An S atom (bonded to 4 Mo of the surface) of reacted SO2 (split into 2 × O (on Mo) and S (on Mo)) on uncovered (110) face of molybdenum (surface coverage 0.89 nm⁻²) was studied in r2SCAN on r2SCAN+rVV10 geometries (remark: other products may be lower), where its Bader atomic charge q(S) in the electronic ground state equals -0.85 e, its Bader atomic charge q(S) in the core-hole final state, hole charge counted equals -0.64 e and its change in adsorbate Bader electron population from the ground state to the core-hole state (overestimates electron transfer) equals 0.82. A surface S atom (bonded to Ge, and to Al of the adsorbate; 0.1 Å below the adsorbate-free surface's top heavy atom) beside the adsorbed product of the step S-H* + AlMe3 → S-AlMe2* + CH4 on SH/H-terminated Ge(100)-(2×1) (one of each per dimer, all SH on the same side of the dimer row) (surface coverage 0.78 nm⁻²) was studied in r2SCAN on r2SCAN+rVV10 geometries (remark: the product may have lower forms), where its Bader atomic charge q(S) in the electronic ground state equals -1.09 e and its Bader atomic charge q(S) in the core-hole final state, hole charge counted equals -0.67 e. Within r²SCAN, S hopping between interstitial positions in cubic Ni₃Si (#221) (highest-energy transition state of 3D migration, S neighboring 6 Ni, host Ni off-site) is found to have a Bader charge on S of -0.63 e and a Bader atomic volume of sulfur of 12.1 Å3. An S atom (bonded to 4 W of the surface) of reacted SOCl2 (split into S (on W), O (on W) and 2 × Cl (on W)) on uncovered (110) face of tungsten (surface coverage 0.88 nm⁻²) was studied in r2SCAN on r2SCAN+rVV10 geometries (remark: other products may be lower), where its Bader atomic charge q(S) in the electronic ground state equals -0.88 e, its Bader atomic charge q(S) in the core-hole final state, hole charge counted equals -0.67 e and its change in adsorbate Bader electron population from the ground state to the core-hole state (overestimates electron transfer) equals 0.80. The (Cl_S–Nb_Mo) defect complex in 2H-MoS₂ (#194) (2H stacking, cell parameters taken from experiment, defect charge 0) was studied in r²SCAN, where its net Bader charge of one sulfur atom located 2.5 Å from the centre of the defect equals -0.70 e, its mean Bader charge per atom for 2 S atoms lying 2.6 Å from the defect center equals -0.70 e, its mean Bader charge per atom for 2 Mo atoms lying 2.6 Å from the defect center equals 1.22 e, its q_Bader(S) at 3.4 Å from the defect centre (mean of 2 atoms, lower-valued of 2 distinct sets there) equals -0.69 e, its partial charge q from Bader analysis of one S atom 3.4 Å away from the defect center, the higher in signed value of 2 types there equals -0.63 e and its mean Bader charge per atom for 2 Mo atoms lying 3.4 Å from the defect center equals 1.22 e. Interstitial S in TiAlN2 (I41/amd) (most stable site, S takes a site of N and pushes that atom out, S next to 3 Al and 3 Ti and 2 N, host N displaced off the lattice sites) was studied in r²SCAN, where its Bader charge on S equals -1.61 e and its Bader atomic volume of sulfur equals 17.0 Å3. Within r²SCAN, S migration by the interstitial mechanism in TiSi (Pnma) (at the highest saddle for diffusion in three dimensions, S next to 2 Si and 3 Ti) is found to have a Bader charge on S of -1.66 e and a Bader atomic volume of sulfur of 17.4 Å3. Within r²SCAN, an extra S atom in amorphous MoN (in one cell, at the most stable site, with nearby atoms Mo 2.32, Mo 2.48, Mo 2.71, Mo 2.82 Å away) (remark: a most stable site has a host atom moved to another place, and a lower one may have been missed; a learned potential made the glass) is found to have a S Bader charge of -0.91 e, an est. partial vol. of S of 5.7 Å3 and a largest displacement of any host atom (here N) of 3.06 angstrom.